DFT results

the reaction cyclo[CH2CH2CHCHCH]* → CpH* + H* on Sc/Si-terminated ScSi(010) (axes c < a < b) by harmonic transition-state theory on r2SCAN+rVV10//rev-vdW-DF2 (remark: the same calculation in rev-vdW-DF2 missed its lab check on barriers; the barrier may be too low, as DFT didn't follow the whole path) -> log10 of the forward rate constant in s⁻¹ (200 °C) 4.3, log10 of the forward rate constant in s⁻¹ (300 °C) 5.7, log10 of the forward rate constant in s⁻¹ (400 °C) 6.7, log10 of the backward rate constant in s⁻¹ (300 °C, per site at unit coverages) 5.8
gaseous [InI]2 by PBE0-D3(BJ) -> dipole moment 0.01 D, HOMO energy -6.29 eV, computed HOMO-LUMO gap 4.35 eV, zero-point energy 2.9 kJ/mol, standard entropy at 298 K 404 J/(mol K), harmonic wavenumber of the strongest infrared band 118 cm-1
bare W(110) surface, reaction Ru(tmm)(CO)3 → C7H5O3Ru* + H* (by C-H scission; Ru(tmm)(CO)3 = tricarbonyl(trimethylenemethane)ruthenium) at a full inhibitor layer of ethanol (bound by EtOH → C2H5O* + ½ H2; 6.7 per nm²), less one molecule per cell,, surface cell area 1.48 nm², p = 10 Pa by transition-state theory on optB88-vdW//r2SCAN+rVV10 (remark: not checked against measurements; other bonds change too; the inhibitors move aside, over an unknown barrier; the reference layer relaxed to a lower form; with estimated vibrations) -> Arrhenius activation energy of the reaction from the adsorbed state (250 °C) 0.69 eV, log10 of the rate constant of the reaction from the adsorbed state in s⁻¹ (250 °C) 3.7, log10 of the reverse rate constant in s⁻¹ (250 °C) 10.2, log10 of the reaction probability per collision (250 °C) -11.0
the reaction Mo(PF3)6(g) + 2 SiH2I2(g) → MoSi2(s) + 6 PF3(g) + 4 HI(g) by RPBE//rev-vdW-DF2 (remark: this method missed its lab check, putting depositions too far uphill) -> electronic reaction energy 2.90 eV, reaction free energy with each gas at 1 bar (200 °C) -2.68 eV, reaction free energy with each gas at 1 bar (300 °C) -3.72 eV, reaction free energy with each gas at 1 bar (400 °C) -4.74 eV
appearance of F⁺ from gaseous MnO2F under electron impact (co-products: MnO2 + 2 e⁻) by PBE0-D3(BJ)//ωB97X-D3(BJ) (remark: not checked against measurements; a ground state's spin is unsure) -> thermochemical threshold energy at 0 K 21.63 eV
rutile GeO2 (space group P4_2/mnm), V_Ge-V_O, charge -1, spin 1/2, about Cs symmetry, nucleus: Ge with 6 O at 1.87 to 1.90 Å, 1.9 Å from the atom with the most spin by r2SCAN on HSE06 geometries -> quadrupole coupling eQVzz/h of ⁷³Ge 11.2 MHz, net spin on the atom (in its Voronoi cell) -0.009 electrons
low-density a-InGaZnO4 (ρ = 4.75 g/cm³), O atom (bonded to 2 Ga and 1 Zn; 3.80 Å from the defect) at an O vacancy (charge +2; the missing O was bonded to 2 In, 1 Ga and 1 Zn; nearest metals Ga at 2.1 Å, In at 2.2 Å, In at 2.7 Å, Zn at 2.9 Å and Ga at 3.1 Å) by LAK on r2SCAN geometries (remark: such values missed their lab check; a learned potential made the glass; includes a lasting rearrangement of the glass) -> quadrupole coupling C_Q of ¹⁷O 5.06 MHz
TiO2 in the rutile structure with Ti partially replaced by Al and Ta (1 and 1, respectively, in 8 formula units), lowest-energy ordering found, stress-free Cm structure, ideal rutile setting with a ≤ b, clamped single-domain response at 0 K by GGA-PBEsol (remark: the same calculation in r2SCAN+rVV10 missed its lab check; the cell is polar, so this may be a frozen ferroelectric's response; undoped rutile TiO2 comes out much too soft) -> lowest principal static permittivity 101, middle principal static permittivity 105, highest principal static permittivity 153
Ir (space group Fm-3m), unsupported 1.09-nm-thick nanosheet with (110) faces, made, 8 atomic layers thick, top surface covered by an ordered hydrogen overlayer at 9.5 atoms nm⁻², T = 300 K, current ∥ [001] by RPBE on rescaled r2SCAN geometries (remark: not checked against measurements) -> ballistic conductance per width (Fermi level shifted by -0.2 eV) 13.3 G₀/nm, ballistic conductance per width (Fermi level shifted by -0.1 eV) 15.5 G₀/nm, ballistic conductance per width (Fermi level shifted by +0.1 eV) 13.3 G₀/nm, ballistic conductance per width (Fermi level shifted by +0.2 eV) 15.4 G₀/nm
hydroxylated m-HfO2(-111) with terminal and bridging OH coverages of 2.3 and 2.3 nm⁻², surface O atom (bonded to Hf, and to Hf of the adsorbate; level with the adsorbate-free surface's top heavy atom) beside the adsorbed product of the step (O)2Hf(NEtMe)2* + H2O → (O)2Hf(NEtMe)(OH)* + HNEtMe (earlier: Hf(NEtMe)4 binds at O-H and loses NEtMe as HNEtMe, then the grafted group loses NEtMe as HNEtMe to another O-H), adsorbate coverage of 0.76 per nm² by r2SCAN on r2SCAN+rVV10 geometries (remark: the product may have lower forms) -> Bader charge of O (ground state) -1.22 e, Bader charge of O (with the core hole, counting its charge) -0.73 e
P21/c monoclinic phase of Hf0.5Zr0.5O2 with La dopants on 12.5% of cation sites and W co-dopants on 6.25%, zero pressure, one Hf13Zr13La4W2O64 SQS by HSE (remark: not checked against measurements; the monoclinic phase is strongly distorted) -> mean optical permittivity 4.40
gaseous Ir(thd), name: (2,2,6,6-tetramethyl-3,5-heptanedionato)iridium by r2SCAN-D4//ωB97X-D3(BJ) (remark: not checked against measurements; a ground state's spin is unsure) -> adiabatic electron affinity 0.79 eV
Rh2Si (space group Pnma), point defect V_Rh, crystallographic site, multiplicity 4, oriented site-symmetry symbol .m., lowest-energy form of this kind found by RPBE + dilute-defect thermodynamics with r2SCAN vibrations (remark: the same calculation in r2SCAN missed its lab check on diffusion in compounds) -> log10 of the equilibrium concentration per lattice site at 400 °C (stoichiometric crystal) -9.7, log10 of the equilibrium concentration per lattice site at 400 °C (0.2 at.% excess Rh) -12.2, log10 of the equilibrium concentration per lattice site at 400 °C (0.2 at.% excess Si) -5.1
the reaction Si(CH3)(OC(CH3)(CHC(CH3)(O)))* → SiOC(CH3)(CHC(CH3)(O))* + CH3* on Co(0001) by harmonic transition-state theory on RPBE//rev-vdW-DF2 -> log10 of the forward rate constant in s⁻¹ (200 °C) -6.3, log10 of the forward rate constant in s⁻¹ (300 °C) -2.9, log10 of the forward rate constant in s⁻¹ (400 °C) -0.5, log10 of the backward rate constant in s⁻¹ (300 °C, per site at unit coverages) 2.5
Cr(CO)6 adsorbed on bare cubic TaN(100), distorted, coverage 0.65 per nm², intact by r2SCAN+rVV10 (remark: the thin slab distorts; the surface is metastable, as it has a lower form; at best metastable, as a reacted form is lower in r2SCAN+rVV10) -> deformation energy of the surface 2.99 eV, deformation energy of the adsorbate 5.31 eV, interaction energy of the deformed adsorbate and surface -11.21 eV, nonlocal dispersion term of the adsorption energy -0.97 eV
zincblende GeSi (space group F-43m), point defect Cd_Si by DD-RSH-CAM (remark: a charge may not be stable) -> transition level above valence band (-1/-2) 0.76 eV, transition level below conduction band (-1/-2) 0.25 eV
AbA-BcB-AbA-BcB-stacked 4-layer MoS2, atomic planes listed from the bottom, A/B/C for anions and a/b/c for cations by optB86b-vdW (remark: not checked against measurements) -> mean electrostatic potential at layer 2's atoms minus layer 1's (from the bottom) -48.7 mV, mean electrostatic potential at layer 3's atoms minus layer 2's (from the bottom) 56.6 mV, mean electrostatic potential at layer 4's atoms minus layer 3's (from the bottom) -65.4 mV
reaction Ru(CH2CHCHCH2)(PhEt)* + O* → Ru(PhEt)* + CH2CHCHCH2O* on Ru(10-15), PhEt: ethylbenzene by RPBE//rev-vdW-DF2 (remark: this method puts whole depositions too far uphill) -> reaction energy (each species adsorbed separately) -0.78 eV
gaseous Si(OH)2(OMe)2, name: dihydroxydimethoxysilane by ωB97X-D3(BJ) -> zero-point energy 3.138 eV
the gas-phase silylation Co(acac)2 + SiH4 → Co(SiH3)(acac) + Hacac, Hacac: acetylacetone (enol), acac: acetylacetonate by ωB97M-V//ωB97X-D3(BJ) -> Eckart tunneling factor at the highest transition state (100 °C) 1, Eckart tunneling factor at the highest transition state (200 °C) 1, Eckart tunneling factor at the highest transition state (300 °C) 1, Eckart tunneling factor at the highest transition state (400 °C) 1
L10 GaTi, r2SCAN-relaxed structure by r2SCAN+SOC + Boltzmann transport with a constant mean free path (remark: the same calculation in r2SCAN missed its lab check) -> apparent carrier density from the size of the mean Hall coefficient at 295 K 18.6 ×10²² cm⁻³, Hall mobility at 295 K per nm of mean free path 0.340 cm²/(V s)
ion-pair production in the gas phase (e + SiF2ClI → SiF2I⁺ + Cl⁻ + e) by CCSD(T)//ωB97X-D3(BJ) (remark: not checked against measurements) -> thermochemical threshold energy at 0 K 9.34 eV
adlayer of iPr-dad on Co/Si-terminated CoSi2(110), 1.62 nm² cell, iPr-dad: 1,4-diisopropyl-1,4-diazabutadiene by optB88-vdW//rev-vdW-DF2 (remark: not checked against measurements) -> mean adsorption energy per adsorbate (negative if bound) (0.6 per nm²) -2.74 eV, mean adsorption energy per adsorbate (negative if bound) (1.2 per nm²) -2.78 eV, mean adsorption energy per adsorbate (negative if bound) (1.9 per nm²) -2.43 eV, mean adsorption energy per adsorbate (negative if bound) (2.5 per nm²) -1.53 eV
second transition state in the aqueous cleavage of the Si-O bond of SiF3-OSO2OH (a cluster model of SiO2 in sulfuric acid) by H3PO4, 3 further explicit waters, etchant at 1 mol/L, associative path; at this point: Si-O forms by ωB97M-V/SMD//B3LYP-D4 -> Si-O Wiberg bond order (bond to the leaving group) 0.50, intrinsic atomic orbital charge on the central Si 2.02 e, intrinsic atomic orbital charge on the leaving O -0.95 e, Si-O Wiberg bond order (forming bond) 0.04
Cu (space group Fm-3m), unsupported 1.86-nm-thick nanosheet with (111) faces, made, 9 atomic planes, ordered array of 9 O adatoms per nm² on the upper surface by PBEsol on rescaled r2SCAN geometries (remark: functionals differ widely on its moments) -> density of states at the Fermi level (per atom of the conductor) 0.376 states/(eV atom)
free-standing (101) slab of polar orthorhombic (Pca21) ZrO2 with 8 cation layers, polarization along c, H2O adsorbed on both sides, 1 per side per 37 Å² surface cell by LDA on r2SCAN+rVV10 geometries (remark: not checked against measurements; includes the effect of the field from its faces' net charge; it may have no barrier to the lower form; only metastable) -> excess energy per surface area (mean of both faces, relative to the crystal and free H2O at 0 K) 1.099 J/m², energy relative to the bulk monoclinic (P21/c) phase and free H2O at 0 K 358.0 meV per cation
α-Al2O3 (space group R-3c), point defect Br_O, spin state with total moment 1 μB for defect charge +4 and 2 μB for defect charge +3, metastable form of the defect at charge +3 by r²SCAN (remark: it has rearranged away from the named sites; one charge is never the lowest (negative U); the spin is unsure; a lower electronic state was found; an unsure charge correction; such values missed their lab check) -> relaxation energy (charge +4, from the geometry of charge +3) 1.62 eV, Huang Rhys factor (charge +4, from the geometry of charge +3) 32, effective phonon energy (charge +4, along the +4/+3 configuration coordinate) 43 meV, relaxation energy (charge +3, from the geometry of charge +4) 2.17 eV, Huang Rhys factor (charge +3, from the geometry of charge +4) 62, effective phonon energy (charge +3, along the +4/+3 configuration coordinate) 31 meV
dissociation of adsorbed Al(CH3)3F into Al(CH3)3* and F* on Al-terminated Al3Ti(110) by harmonic transition-state theory on r2SCAN+rVV10//rev-vdW-DF2 (remark: the same calculation in rev-vdW-DF2 missed its lab check on barriers) -> log10 of the forward rate constant in s⁻¹ (200 °C) 3.6, log10 of the forward rate constant in s⁻¹ (300 °C) 5.1, log10 of the forward rate constant in s⁻¹ (400 °C) 6.2, log10 of the backward rate constant in s⁻¹ (300 °C, per site at unit coverages) 5.9
amorphous In-Ga-Zn-O (In:Ga:Zn = 5:1:3), O atom (neighbours Ga at 1.89 Å (which has 4 O), Zn at 2.02 Å (4 O), In at 2.24 Å (6 O), In at 2.42 Å (5 O); 2.7 Å from the defect) at an O vacancy (charge 0; the missing O was bonded to 4 In; nearest metals In at 1.7 Å, In at 1.9 Å, In at 2.1 Å, In at 2.6 Å and Zn at 3.2 Å) by LAK with a full core hole on r2SCAN geometries (remark: such values missed their lab check; a learned potential made the glass; it may ionize in a larger cell) -> shift of the onset of the O K-edge absorption (relative to the same atom without the defect) 0.05 eV, shift of the centroid of the O K-edge absorption (relative to the same atom without the defect) -0.39 eV
alpha-quartz SiO2 (space group P3221), Br on O's site, charge +1 by r²SCAN -> Bader charge of Si (one atom 3.3 Å from the defect's centre) 3.23 e, Bader charge of Si (one atom 3.6 Å from the defect's centre) 3.23 e
transition state of the gas-phase insertion Pt(MeCp)(CH3)3 + SiCl2 → Pt(SiCl2CH3)(MeCp)(CH3)2, on the S = 0 spin surface by ωB97X-D3(BJ) -> Pt-C distance (breaking bond) 2.80 Å, Pt-C Mayer bond order (breaking bond) 0.15, Pt-Si distance (forming bond) 3.24 Å, Pt-Si Mayer bond order (forming bond) 0.16, Si-C distance (forming bond) 1.92 Å, Si-C Mayer bond order (forming bond) 0.99
fluorinated silicate glass (SiOF) containing 7 at.% F (Si36F8O68 cell), reaction Si-F + HBr → Si-Br + HF of one molecule with one Si-F bond, at one 1.58 Å bond picked as typical, with the attacked Si bonded to F at 1.58, O at 1.60, O at 1.60 and O at 1.63 Å, and the leaving F to 1 Si, in the product by r2SCAN+rVV10 (remark: the glass is a bond-switching model) -> distance from the attacked Si to the molecule's Br 2.18 Å